Calculated properties

a-InGaZnO (In:Ga:Zn = 3:2:1) with one O atom replaced by N, at an O site originally bonded to Ga at 1.89 Å, Zn at 1.94 Å, In at 2.18 Å, In at 2.49 Å by r2SCAN (remark: a learned potential made the glass; not checked against measurements, and a related check on crystals missed; a single hole may be bound too weakly; one site in one model) -> effective electron–electron correlation energy U 0.17 eV
zinc-blende BP (space group F-43m), interstitial Ta by r2SCAN -> d_min(Ta–B), q = -1 2.10 Å
solid Ru(C5H4F)2 (C5H4F has SMILES Fc1cc[cH-]c1), molecular crystal, space group P21/c, 4 formula units per primitive cell, hypothetical packing copied from the Fe analogue by PBE0-D4//rev-vdW-DF2 (remark: the same calculation in rev-vdW-DF2 missed its lab check on differences between like compounds; melting and decomposition are ignored; this method overstates metal-organics' vapor pressures, on average over tenfold) -> log10(p_vap/Pa) at 25 °C 2.0, log10(p_vap/Pa) at 75 °C 4.0, log10(p_vap/Pa) at 125 °C 5.4, equilibrium sublimation temperature at p = 1 Torr 301 K
Zn(C2H5)F adsorbed on W(110) by r2SCAN+rVV10//rev-vdW-DF2 (remark: the same calculation in rev-vdW-DF2 missed its lab check; an adsorbate has partly split) -> binding energy to the surface (negative if bound) -2.42 eV, E_f (vs. Zn(s), CH4(g), HF(g), H2(g)) -0.32 eV